Calculated properties

Q: What does r2SCAN+rVV10 give for a Ti adatom on Ir(100)?
A: The shortest distance to an Ir atom at the transition state of the lowest-barrier hop is 2.26 angstrom, the height above the topmost atom of the clean surface at the saddle point of the lowest-barrier hop is 1.80 angstrom, the net Bader charge at the saddle point of the lowest-energy hopping path is 1.32 e and the Hirshfeld spin moment (absolute value) of the diffusing adatom at the top of the lowest hopping barrier is 0.00 μ_B.